DFT results

r²SCAN gives an O atom (bonded to 1 In, 1 Ga and 2 Zn; 3.16 Å from the defect) at interstitial H (charge -1; as a hydroxyl; nearest metals Ga at 2.6 Å, Ga at 2.6 Å, Zn at 3.1 Å, Zn at 3.1 Å and Zn at 3.2 Å) in amorphous InGaZnO4 (cooled at 3 K/ps) (remark: such values missed their lab check; a learned potential made the glass; metals trap two of the electrons, and in HSE06 such forms are almost never as stable as charge +1; includes a lasting rearrangement of the glass) a ¹⁷O quadrupole coupling C_Q (eQV_zz/h) of 1.96 MHz and a η (EFG) of 0.39.

scalar-relativistic CCSD(T) predicts that a two-atom system of uncharged Ti and Ba in free space (lowest electronic state found, head-on collision, by centre-of-mass energy) (remark: not checked against measurements; less sure, as one determinant describes the pair poorly) has an apsis of the collision at 1 eV of 2.344 Å, an apsis of the collision at 3 eV of 2.027 Å, an apsis of the collision at 10 eV of 1.739 Å and an apsis of the collision at 30 eV of 1.456 Å.

HSE06 on r²SCAN+rVV10 geometries gives a free-standing (001) film of 6 cation layers cut from non-polar orthorhombic (Pbcn) Hf0.5Zr0.5O2 (indexed on a 5.0 × 5.7 × 5.2 Å cell, Hf and Zr in alternate planes, with 2 H2O taken up on each face per 28 Å² cell) (remark: not checked against measurements; sensitive to the arrangement of H) an absolute vacuum-level difference between the two surfaces of 0.01 eV and an ionisation energy minus that of the adsorbate-free film (taken from the bulk valence band edge, mean of both sides) of -0.44 eV.

ωB97M-V//r²SCAN+rVV10 predicts that MgCp2 adsorbed on Si(111), with one CH3 on each top Si atom (coverage 0.87 per nm², intact) (remark: not checked against measurements) has an electronic adsorption energy ΔE_ads, exothermic negative of -0.43 eV.

r²SCAN+rVV10 gives the reaction HfCl4 → HfCl3* + Cl* at a full inhibitor layer of butylamine (bound by BuNH2 → C4H10N* + ½ H2; 2.5 per nm²) on bare Ru(0001) (1.57 nm² cell) (remark: the inhibitors move aside, over an unknown barrier) a net Bader charge of the reacting Ru atom at the TS of -0.10 e, a net Bader charge of the reacting Hf atom at the TS of 2.12 e and a net Bader charge of the reacting Cl atom at the TS of -0.56 e.

transition-state theory on r²SCAN+rVV10 gives the reaction Al-O + H2O → Al-OH + H-O of one molecule with one Al-O bond in amorphous HfAl2O5 network (at one 1.77 Å bond picked as typical, with the attacked Al bonded to 4 O, and the leaving O to 2 Al and 1 Hf at angles of 113° and 142° to the bond) (remark: not checked against measurements; a learned potential made the glass; other bonds change too; may be several orders of magnitude too high; the search is unsure in glasses with a metal; includes the molecule's move from another atom, where it may react more easily; rough, as the saddle's unstable mode wasn't resolved; the attacked bond doesn't fully break; a higher saddle may lie on the way; no tunnelling or back reaction) a decadic logarithm of the rate coefficient in s⁻¹ for a molecule in the site neighbouring the bond at 25 °C of -0.5.

DFT-LDA gives perovskite GdScO3 (stress-free, space group Pnma, pseudocubic axes a ≤ b ≤ c, single domain at 0 K and fixed strain) a static relative permittivity ε_r (lowest principal value) of 21.1, a second-largest eigenvalue of the total (electronic + ionic) dielectric tensor of 24.8 and a static relative permittivity ε_r (maximum principal value) of 25.9.

HSE gives an AsGaIn≡As• centre near the interface of Al2O3 on As-terminated In0.5Ga0.5As(001) (1.4 Å into the In0.5Ga0.5As from interface 2, the lower As-terminated (001) face of In0.5Ga0.5As against Al2O3, total charge +1, reaction: As-H + H on an anion → bare As + H2) (remark: one path at one site in one model; the bonds that change differ from those named; more than one step, with one saddle converged; not checked against measurements) an E_a (forward) of 1.04 eV.

HSE06 on r²SCAN geometries predicts that a Ga atom (bonded to 4 O; 3.87 Å from the defect) at interstitial H (charge -1; as H on metal; nearest metals In at 1.8 Å, Ga at 1.8 Å, Zn at 2.8 Å, Ga at 3.0 Å and In at 3.1 Å) in amorphous mixed oxide of indium, gallium and zinc in the atomic proportions 2:3:1 (remark: such values missed their lab check; a learned potential made the glass; usually not the lowest form at this charge) has a ⁷¹Ga quadrupole coupling constant (C_Q) of 6.4 MHz.

ωB97X-D3(BJ) gives gaseous GaCl2(NH2)⁺ (doublet, cation of: amidodichlorogallium) a Ga–Cl interatomic distance (central atom to ligand) of 2.061 Å, a R_Ga–N of 2.023 Å, a chlorine–gallium–chlorine angle of 143 ° and a chlorine–gallium–nitrogen angle of 108 °.

harmonic transition-state theory on rev-vdW-DF2 predicts that AlI2(ads) → AlI(ads) + I(ads) on Al-terminated θ-phase CuAl2(001) (remark: this method missed its lab check on barriers) has a log10 of the forward rate constant in s⁻¹ at 200 °C of 9.8, a log10 of the forward rate constant in s⁻¹ at 300 °C of 10.3, a log10 of the forward rate constant in s⁻¹ at 400 °C of 10.6 and a log10 of the backward rate constant in site⁻¹ s⁻¹ at 300 °C and unit coverages of 11.4.

PBE0-D3(BJ)/SMD//B3LYP-D4 with no outer waters predicts that the aqueous conversion of [ZrCl3(H2O)4]⁺ (pentagonal bipyramidal, singlet) to [ZrCl3(H2O)3]⁺ (octahedral, singlet) (balanced by liquid water) (remark: not checked against measurements) has a ΔG⦵ at 25 °C of -0.2 kJ/mol.

r²SCAN+rVV10//rev-vdW-DF2 gives the reaction Si2H6* → 2 SiH3* on Si-terminated C54-TiSi2(111) precovered with 3.7 N(CH3)2 per nm² (1.36 nm² cell) (remark: not checked against measurements; an adsorbed state may be short-lived; it may split as it lands) a ΔE_rxn (species adsorbed separately) of -0.14 eV.

HSE06-D3(BJ)//r²SCAN+rVV10 predicts that the reaction Ge2H6(g) → GeH3* + GeH3* (dissociative adsorption; GeH3 goes to the Si atom and GeH3 to the Ge atom) at two bonded surface atoms (bare Si and bare Ge) on otherwise H-covered Si(110) (1.25 nm² cell) (remark: r2SCAN+rVV10 missed its lab check on barriers) has an activation energy from the adsorbed state of 0.55 eV, a ΔE_TS with reactants at infinite separation as reference of -0.12 eV and a ΔE‡_overall, largest rise from any state to a subsequent one of 0.55 eV.

ωB97M-V//ωB97X-D3(BJ) gives the gas-phase dissociation SnCl4(SMe2)⁺ (in loosely held pieces) → SnCl3(SMe2)⁺ + Cl (remark: not checked against measurements) an E_diss at 0 K of 1.44 eV.

transition-state theory with Eckart tunneling on CCSD(T)//ωB97X-D3(BJ) predicts that RhCl(CO)2 + SiH2Cl2 → Rh(SiHCl2)(CO)2 + HCl (silylation, gas phase) (remark: not checked against measurements; a lower saddle may exist; its basis overbinds saddles with such heavy atoms, so the barrier is probably too low) has a log10 of the high-pressure-limit rate constant (cm³ molecule⁻¹ s⁻¹) at 100 °C of -14.7, a log10 of the high-pressure-limit rate constant (cm³ molecule⁻¹ s⁻¹) at 200 °C of -14.7, a log10 of the high-pressure-limit rate constant (cm³ molecule⁻¹ s⁻¹) at 300 °C of -14.6 and a log10 of the high-pressure-limit rate constant (cm³ molecule⁻¹ s⁻¹) at 400 °C of -14.6.

r²SCAN+rVV10 predicts that a 4-layer MoSe2 slab with the stacking sequence AbA/BcB/CaC/BcB (sites lettered from the bottom, anions in capitals) (remark: not checked against measurements) has a calculated E_g of 1.1 eV.

r²SCAN-D4/SMD//B3LYP-D4 gives the aqueous cleavage of the In-N bond of [In(OH)3-NH2]⁻ (a cluster model of InN in an alkali) by HF (3 further explicit waters, etchant at 1 mol/L, a path on which the metal first binds the new group) (remark: this method missed its lab check; includes the metal's uptake of water; the metal may hold too few waters) a G_rel of the reactant complex (RC) at 25 °C, with the infinitely separated reactants set to zero of -93.1 kJ/mol, a relative Gibbs energy of TS1 (In-F formation, 25 °C, separated reactants taken as zero) of -66.2 kJ/mol, a Gibbs free energy of the intermediate (bond intact, new non-water ligand on the metal) relative to the separated reactants at 25 °C of -109.1 kJ/mol, a Gibbs free energy of TS2 (In–N bond cleavage) relative to the separated reactants at 25 °C of -67.3 kJ/mol and a Gibbs free energy of the product complex relative to the separated reactants at 25 °C of -78.6 kJ/mol.

r²SCAN predicts that an O atom (bonded to 3 In and 1 Zn; 3.23 Å from the defect) at interstitial H (charge -1; as a hydroxyl; nearest metals In at 2.6 Å, In at 2.7 Å, In at 2.7 Å, Zn at 2.8 Å and Ga at 2.9 Å) in amorphous mixed oxide of indium, gallium and zinc in the atomic proportions 5:1:6 (remark: not checked against measurements; a learned potential made the glass; metals trap two of the electrons, and in HSE06 such forms are almost never as stable as charge +1; includes a lasting rearrangement of the glass; without the cell's charged background, about 0.2 eV higher per unit of positive charge; with the core hole its sign may differ) has an initial-state O 1s core-level binding energy shift relative to the O average in the defect-free film of 0.41 eV and an initial-state ΔBE(O 1s) vs. the same atom without the defect of -0.20 eV.

B2GP-PLYP-D3(BJ)//ωB97X-D3(BJ) gives the gas-phase dissociative electron attachment e⁻ + SnMe2(OMe)2 → SnMe(OMe)2⁻ + CH3 (remark: not checked against measurements) a thermochemical threshold at 0 K of 0.41 eV.

optB88-vdW//rev-vdW-DF2 gives the elementary step AlBrCl* + * → AlBr* + Cl* on Al3Ti(110) with Al termination (remark: this method puts whole depositions too far uphill) a ΔE_rxn (species adsorbed separately) of 0.36 eV.

LAK on r²SCAN geometries predicts that a Ga atom (neighbours O at 1.83, 1.87 and 1.89 Å; nearest metal Ga at 2.63 Å; 1.85 Å from the defect) with the most spin in its sphere at an O vacancy holding one H (charge 0; as H on metal; the missing O was bonded to 3 Ga; nearest metals Ga at 1.7 Å, Ga at 1.9 Å, Ga at 2.1 Å, Ga at 3.4 Å and Ga at 3.5 Å) in non-crystalline Ga-Zn oxide of metal composition Ga:Zn = 5:1 (remark: not checked against measurements; a learned potential made the glass; it may ionize in a larger cell; the isotropic part lacks core polarization; this form is never the stable one in HSE06) has a ⁶⁹Ga Fermi-contact hyperfine constant of 1695 MHz, a smallest-magnitude ⁶⁹Ga A-tensor principal value of 1642 MHz, a principal value of A(⁶⁹Ga) with the second-largest magnitude of 1643 MHz and a gallium-69 principal hyperfine parameter A of largest magnitude of 1799 MHz.

r²SCAN (VASP) predicts that In substituting for Ga at the (110) antiphase boundary in gallium phosphide (space group F-43m) (after sliding sideways from the ideal structure, charge 0) has a relaxation volume far from the fault of 9.5 Å3.

ωB97M-V/SMD//B3LYP-D4 with 12 explicit outer waters plus a DLPNO-CCSD(T) correction found without them gives the binding of the C2H4NO2⁻ anion to [Ga(C2H4NO2)(H2O)4]²⁺ yielding [Ga(C2H4NO2)2(H2O)2]⁺ + 2 H2O in water (ligand, in any protonation state: glycinate) (remark: the same calculation in ωB97M-V/SMD missed its lab check; the method's mean absolute error on like measurements is 2.3 log units) a log₁₀ K_bind (25 °C) of 10.5.